Computed values

Crystal  Space group  System  Theory  Remark  Result  experiment
monoclinic NaO2Cl  C2/c  -  LDA  -  average ε∞ 2.750; static refractive index n(0) averaged over directions 1.658  -
Mg2CdZnSeS3  Pm  -  r²SCAN  -  average ε∞ 4.715; static refractive index n(0) averaged over directions 2.171  -
triclinic SnPbAuBr7  P1  -  r²SCAN  doubtful  average ε∞ 5.275; static refractive index n(0) averaged over directions 2.297  -
tetragonal SnSi9  I-4  -  GGA-PBEsol  doubtful  average ε∞ 14.37; static refractive index n(0) averaged over directions 3.790  -
monoclinic BaAlGaO4  Cc  -  r2SCAN+D4  -  average ε∞ 3.027; static refractive index n(0) averaged over directions 1.740  -
monoclinic BeCu2Br3Cl  Cm  -  r²SCAN  -  average ε∞ 3.849; static refractive index n(0) averaged over directions 1.962  -
BaSr3C8  C2  -  r2SCAN+D3(BJ)-ATM  -  average ε∞ 3.371; static refractive index n(0) averaged over directions 1.836  -
orthorhombic Ba3SrSbBr5  Imm2  -  GGA-PBEsol  -  average ε∞ 4.433; static refractive index n(0) averaged over directions 2.106  -
monoclinic Mg2Zn2STe2Se  Pm  -  r²SCAN  -  average ε∞ 5.708; static refractive index n(0) averaged over directions 2.389  -
trigonal Ca2MgTe3  P-3m1  -  LDA  -  average ε∞ 7.463; static refractive index n(0) averaged over directions 2.732; birefringence n∥ − n⊥ relative to the optic axis 0.006  -
rhombohedral HfSi5C6  R3  ε_biax = -1.5% in the (0001) plane  r2SCAN+D3(BJ)  -  average ε∞ 7.850; static refractive index n(0) averaged over directions 2.802; birefringence n∥ − n⊥ relative to the optic axis 0.087  -
monoclinic InGa2AlAs3P  Cm  -  GGA-PBEsol  doubtful  average ε∞ 12.29; static refractive index n(0) averaged over directions 3.506  -
monoclinic Li2PtO3  C2/m  -  GGA-PBEsol  -  average ε∞ 5.466; static refractive index n(0) averaged over directions 2.338  -
trigonal Li2SrSe2  P-3m1  -  r²SCAN  -  average ε∞ 4.371; static refractive index n(0) averaged over directions 2.091; birefringence n∥ − n⊥ relative to the optic axis -0.003  -
triclinic LaSeO3F  P-1  -  r2SCAN+D4  -  average ε∞ 2.781; static refractive index n(0) averaged over directions 1.668  -
orthorhombic HfSnO4  Pnc2  -  LDA  -  average ε∞ 4.542; static refractive index n(0) averaged over directions 2.131  -
monoclinic BaCaAg4S4  C2/m  -  r²SCAN  doubtful  average ε∞ 6.476; static refractive index n(0) averaged over directions 2.545  -
monoclinic NaAsS2  Cc  -  LDA  doubtful  average ε∞ 7.394; static refractive index n(0) averaged over directions 2.719  -
monoclinic CaIn2O4  P2_1/m  -  GGA-PBEsol  -  average ε∞ 4.195; static refractive index n(0) averaged over directions 2.048  -
tetragonal Zn5S2Te3  I-4m2  -  GGA-PBEsol  doubtful  average ε∞ 8.111; static refractive index n(0) averaged over directions 2.848  -
monoclinic Cs2Rb2Au2HCl  P2/m  -  GGA-PBEsol  -  average ε∞ 3.499; static refractive index n(0) averaged over directions 1.871  -
hexagonal BaBr2  P-62m  -  GGA-PBEsol  -  average ε∞ 3.896; static refractive index n(0) averaged over directions 1.974; birefringence n∥ − n⊥ relative to the optic axis -0.029  BaBr2 (Pnma): refractive index = 1.75 (single value)
rhombohedral Ba2MgB2O6  R-3m  -  PBEsol+D3(BJ)  -  average ε∞ 3.510; static refractive index n(0) averaged over directions 1.873; birefringence n∥ − n⊥ relative to the optic axis -0.131  -
TiSi5C6  P3m1  -  GGA-PBEsol  doubtful  average ε∞ 9.373; Tr(κL)/3 at 300 K 132.8 W/m-K; lattice thermal conductivity perpendicular to the c axis at 300 K 180.6 W/m-K; average κL at 300 K (isotopically pure) 150.5 W/m-K; static refractive index n(0) averaged over directions 3.062  -